DFT results

1. an O vacancy near the interface of amorphous HfO2 on amorphous InGaZn4O7, 0.6 Å into the amorphous InGaZn4O7 from interface 1, at a site bonded to 1 Ga + 1 Hf + 1 Zn: HSE06 hybrid DFT (remark: one site in one model; shallow levels aren't counted; a nearby site is lower; a lower state of another sort isn't counted; includes a wider rearrangement of the stack; a lower structure may be missing) stable charge across the gap of amorphous InGaZn4O7 2 e
2. defect complex V_O + 2 F near the heterointerface of an amorphous Al2O3 film on amorphous InGaZn4O7, 0.4 Å into the amorphous Al2O3 from interface 2: HSE06 hybrid DFT (remark: one site in one model; shallow levels aren't counted) stable charge across the gap of amorphous InGaZn4O7 0.00 e